DFT results

The $\mathrm{V_{O}}$ (q = 0) defect in TiGeO$_{4}$ (Cmmm) (O-rich) was studied in DFT-r2SCAN, where its ΔE$_{f}$ equals 4.51 eV.

Ni$_{7}$Cu$_{4}$Si (Pmmm) was studied in DFT-r2SCAN, where its density ρ equals 8.94 g/cc, its energy above the lowest-energy combination of other phases equals 37 meV per atom, its crystal binding energy relative to isolated atoms equals 4.51 eV/atom and its N(E$_{F}$) equals 0.61 per eV per atom.

Within DFT-HSE06, Ag$_{2}$TeO$_{2}$F$_{4}$ (Pbcn) is found to have a calculated direct band gap of 2.15 eV and a calculated energy gap including spin-orbit interaction of 2.06 eV.

The (210) face of copper metasilicate (CuSiO$_{3}$) (P4/mbm) was studied in r2SCAN+U+rVV10, where its surface energy σ equals 0.24 J/m².

Cu12Sb3AsS16 (Amm2) was studied in DFT-HSE06, where its calculated E$_{g}$ equals 0.48 eV.

K2NiF4-type strontium orthotitanate was studied in r2SCAN+rVV10, where its net magnetic moment μ equals 0.00 μB per atom.

LiP3H2 (P6122) was studied in DFT-r2SCAN, where its density ρ equals 1.61 g/cc and its crystal binding energy relative to isolated atoms equals 2.96 eV/atom.

Within DFT-HSE06, Cu$_{2}$GaAlO$_{4}$ (Pbcn) is found to have a calculated direct band gap of 3.05 eV, a density ρ of 5.71 g/cc and an energy above the lowest-energy combination of other phases of 6 meV per atom.

Within DFT-HSE06, triclinic F27H24Mg8N6RuTl3 (P1) is found to have a calculated direct band gap of 4.18 eV and a calculated energy gap including spin-orbit interaction of 3.98 eV.

The (0001) surface of BiCu2SbS4 (P3m1) was studied in r2SCAN+D4 (remark: may be polar), where its surface energy σ equals 0.42 J/m².

NiAg4Au11 (I4/mmm) was studied in DFT-r2SCAN, where its net magnetic moment μ equals 0.00 μB per atom.

Within DFT-r2SCAN, CaNb$_{2}$Se$_{4}$(010) (Pbcm) is found to have a surface energy σ of 0.75 J/m².